First-principles data

| crystal | space group | functional | result |
|---|---|---|---|
| FeV2O6 | C2/c | Boltzmann equation in r²SCAN+U | coherence fraction κ$_{C}$/κ$_{L}$ at 300 K (r2SCAN+U, BTE) 22.43 %; average phonon linewidth-to-frequency ratio at 300 K from the Boltzmann transport equation with r2SCAN+U 4.23 % |
| Mg$_{2}$VCl$_{6}$ | C2/m, No. 12 | Boltzmann equation in r²SCAN+U+rVV10 | coherence fraction κ$_{C}$/κ$_{L}$ at 300 K (r2SCAN+U, BTE) 3.00 %; r2SCAN+U+vdW anisotropy of κ$_{lat}$ at 300 K (max/min over directions) 9.4; avg. phonon Γ/ω (r2SCAN+U+vdW, 300 K) 1.6 % |
| ScV$_{2}$O$_{6}$ | Cm, No. 8 | Boltzmann equation in r²SCAN+U | coherence fraction κ$_{C}$/κ$_{L}$ at 300 K (r2SCAN+U, BTE) 15.94 %; mean relative phonon linewidth at 300 K (r2SCAN+U) 4.2 % |
| Y$_{2}$MnFeO$_{6}$ | P2$_{1}$/c, No. 14 | Boltzmann equation in r²SCAN+U | coherence fraction κ$_{C}$/κ$_{L}$ at 300 K (r2SCAN+U, BTE) 14.93 %; average phonon linewidth-to-frequency ratio at 300 K from the Boltzmann transport equation with r2SCAN+U 2.88 % |
| CuGa$_{5}$O$_{8}$ | F$\bar{4}$3m, No. 216 | Boltzmann equation in r²SCAN+U | coherence fraction κ$_{C}$/κ$_{L}$ at 300 K (r2SCAN+U, BTE) 7.00 %; mean relative phonon linewidth at 300 K (r2SCAN+U) 2.2 % |
| ilmenite NiTiO3 | R-3 | Boltzmann equation in r²SCAN+U | coherence fraction κ$_{C}$/κ$_{L}$ at 300 K (r2SCAN+U, BTE) 4.00 %; average phonon linewidth-to-frequency ratio at 300 K from the Boltzmann transport equation with r2SCAN+U 2.00 % |
| Ca$_{2}$Cu$_{3}$O$_{5}$ | Cmmm, No. 65 | Boltzmann equation in r²SCAN+U | coherence fraction κ$_{C}$/κ$_{L}$ at 300 K (r2SCAN+U, BTE) 11.79 %; mean relative phonon linewidth at 300 K (r2SCAN+U) 3.6 % |
| BaAg$_{2}$O$_{4}$ | I4$_{1}$/a, No. 88 | Boltzmann equation in r²SCAN+U | coherence fraction κ$_{C}$/κ$_{L}$ at 300 K (r2SCAN+U, BTE) 2.70 %; ratio of maximum to minimum directional lattice thermal conductivity at 300 K from the Boltzmann transport equation with r2SCAN+U 1.07; minimum over directions of the lattice thermal conductivity κ$_{l}$ at 300 K from Boltzmann transport using r2SCAN with a Hubbard U correction 9.47 W/(m K); mean relative phonon linewidth at 300 K (r2SCAN+U) 1.6 %; average lattice thermal conductivity at 300 K (r2SCAN+U) 9.67 W/(m K) |
| Cd2Mn3O8 | C2/m | Boltzmann equation in r²SCAN+U | coherence fraction κ$_{C}$/κ$_{L}$ at 300 K (r2SCAN+U, BTE) 3.00 %; average phonon linewidth-to-frequency ratio at 300 K from the Boltzmann transport equation with r2SCAN+U 1.10 % |
| Ba$_{4}$Ag$_{2}$O$_{7}$ | P2$_{1}$/c, No. 14 | Boltzmann equation in r²SCAN+U | coherence fraction κ$_{C}$/κ$_{L}$ at 300 K (r2SCAN+U, BTE) 19.74 %; ratio of maximum to minimum directional lattice thermal conductivity at 300 K from the Boltzmann transport equation with r2SCAN+U 1.35; minimum over directions of the lattice thermal conductivity κ$_{l}$ at 300 K from Boltzmann transport using r2SCAN with a Hubbard U correction 1.51 W/(m K); average phonon linewidth-to-frequency ratio at 300 K from the Boltzmann transport equation with r2SCAN+U 6.42 %; Tr(κ$_{ph}$)/3 at 300 K from the phonon Boltzmann equation at the r2SCAN+U level 1.70 W/(m K) |
| Cu5O2(AsO4)2 | P-1 | Boltzmann equation in r²SCAN+U | coherence fraction κ$_{C}$/κ$_{L}$ at 300 K (r2SCAN+U, BTE) 25.00 %; average phonon linewidth-to-frequency ratio at 300 K from the Boltzmann transport equation with r2SCAN+U 5.80 % |
| CaAg2O4 | I41/a | Boltzmann equation in r²SCAN+U | coherence fraction κ$_{C}$/κ$_{L}$ at 300 K (r2SCAN+U, BTE) 2.66 %; ratio of maximum to minimum directional lattice thermal conductivity at 300 K from the Boltzmann transport equation with r2SCAN+U 1.12; minimum over directions of the lattice thermal conductivity κ$_{l}$ at 300 K from Boltzmann transport using r2SCAN with a Hubbard U correction 10.93 W/(m K); average phonon linewidth-to-frequency ratio at 300 K from the Boltzmann transport equation with r2SCAN+U 1.10 %; average lattice thermal conductivity at 300 K (r2SCAN+U) 11.4 W/(m K) |